First-principles data

PBEsol+D3(BJ) gives ordered AuBr0.5I0.5 in P42cm a formation energy per atom of -0.13 eV per atom. MS-PBEl predicts that ordered Na0.5Rb0.5O in Imm2 has a formation energy per atom of -0.98 eV per atom. GAM predicts that Al3InSc2N6 in P-3m1 has a formation energy per atom of -0.39 eV per atom. r²SCAN-L gives CuCo3Mo2 in P-6m2 (remark: doubtful: it includes the strain energy of another functional's geometry) a formation energy per atom of 0.25 eV per atom. AM05 gives Pt3Cu2 in P-3m1 a formation energy per atom of 0.18 eV per atom. DFT-PBEsol predicts that NbW4Ta2 in R-3m has a formation energy per atom of -0.08 eV per atom. r²SCAN+D3(BJ)+SOC gives PtRhB2 in I-4m2 a formation energy per atom of -0.05 eV per atom. DFT (LDA) gives Mg2SrP2O8 in P-3 (remark: doubtful: it includes the strain energy of another functional's geometry) a formation energy per atom of -3.04 eV per atom. DFT-HSE06 predicts that Pt3Au in Pmmm (remark: doubtful: it includes the strain energy of another functional's geometry) has a formation energy per atom of 0.05 eV per atom. r²SCAN+D3(BJ) gives ZnCuY2As2O2 in P-4m2 a formation energy per atom of -2.01 eV per atom. OFR2 gives ordered Mg0.5Zn0.5Te in P-31m a formation energy per atom of -0.52 eV per atom. DFT-HSE06 predicts that Al2HfSc3C2 in P3m1 (remark: doubtful: it includes the strain energy of another functional's geometry) has a formation energy per atom of -0.63 eV per atom. MACE-MPA-0 (machine-learned potential) predicts that TaCs2OCl5 in I4mm has a formation energy per atom of -2.02 eV per atom. DFT (LDA) predicts that Zn2SCl2 in P-3m1 has a formation energy per atom of -1.06 eV per atom. BEEF-vdW gives Sc2Y2O in P4/mmm a formation energy per atom of -1.16 eV per atom. TM predicts that AuSr3N in Pm-3m has a formation energy per atom of -0.49 eV per atom. DFT-r2SCAN gives Mn2W in Fd-3m a formation energy per atom of 0.22 eV per atom. DFT-PBEsol gives GaZr3Hf2 in P4/mmm a formation energy per atom of -0.16 eV per atom. SOGGA11 gives CuAuAl4 in I422 a formation energy per atom of -0.27 eV per atom. r²SCAN+D3(BJ) gives Pt2Ti2S6TeSe in Cm a formation energy per atom of -0.94 eV per atom. DFT-HSE06 predicts that La2SrO2F4 in I4/mmm has a formation energy per atom of -3.89 eV per atom. DFT-r2SCAN gives Ga3AlSe2S2 in Pm (remark: doubtful: it includes the strain energy of another functional's geometry) a formation energy per atom of -0.79 eV per atom. DFT (LDA) predicts that RhAlF6 in R-3 (remark: doubtful: it includes the strain energy of another functional's geometry) has a formation energy per atom of -2.70 eV per atom. DFT-PBEsol gives Zr6C2O in P-31m a formation energy per atom of -1.06 eV per atom.